[AM05] ZnSiSbP (space group I212121), on the lattice of ZnSiSbAs: theoretical band gap = 0.38 eV
[rev-vdW-DF2] dry ice (CO2), +3% uniaxial strain along [110] (remark: doubtful): directionally averaged hole effective mass (harmonic mean) = 4.428 m₀
[rSCAN] Fe2TeS6 (space group P42/mnm), at 10 GPa: theoretical band gap = 0.00 eV
[r2SCAN] ScBiO3 (space group Cc), +1.5% uniaxial strain along [001], other dimensions held: theoretical lowest direct band-gap energy E_dir = 3.287 eV